Calculated properties

ScY2Ga2N5 (space group R3m), on the lattice of ScIn2Ga2N5 by DFT-HSE06 => computed bandgap energy 2.79 eV
ZrBa$_2$GeO$_6$ (space group P4/mmm, #123) by rigid-ion Morse (force field) (remark: without LO-TO splitting) => highest Γ-point phonon frequency 897 cm-1
La$_2$MgGeO$_6$ (space group C2/m, #12) by DFT-PBEsol => ε$_s$ 24.8
HfRhPdCu (space group Pmmm) by PET-OMAD-S (machine-learned potential) => B$_0$ 182 GPa
NaCl-type gallium(III) nitride, -1% uniaxial strain along [001] by DFT-PBEsol => E(ε) − E(0) 0.870 meV per atom, longitudinal stress in uniaxial tension (+) or compression (−) -2.645 GPa
ordered Ta$_{0.5}$Nb$_{0.5}$Ru$_3$ (space group P4/mmm, #123) by r2SCAN+SOC => density of states within about 0.2 eV of the Fermi energy 1.097 states/eV per atom
NiYB$_2$ (space group Amm2, #38) by DFT-r2SCAN => enthalpy of formation -0.40 eV/atom
Sr2PbO4-type cadmium orthostannate by DFT (LDA) => enthalpy of formation -1.50 eV/atom